Formula	Symmetry	Case	Functional	Remark	Isotropic ¹¹⁵In hyperfine coupling a [MHz]	Axial ¹¹⁵In hyperfine coupling b (A∥ = a + 2b) [MHz]
bixbyite indium oxide	Ia-3, no. 206	pair made of carbon at the oxygen position and titanium at the indium position, charge +2, spin 1/2, on the In site with 6 O at a mean 2.19 Å, about C1 symmetry, nucleus: In with 5 O at 2.13 to 2.22 Å and 1 C at 2.46 Å, 2.46 Å from the atom with the most spin	r2SCAN on HSE06 geometries	the isotropic part lacks core polarization	302	26.4
indium phosphide	-	pair made of oxygen at the phosphorus position and silicon at the indium position, charge +1, spin 1/2, about Cs symmetry, nucleus: In with 4 P at 2.55 to 2.59 Å, 4.19 Å from the atom with the most spin, mean of 2 alike	r2SCAN on HSE06 geometries	this charge is never the stable one; the isotropic part lacks core polarization; in a test radical the isotropic part was over 25% off the all-electron value	62.2	2.77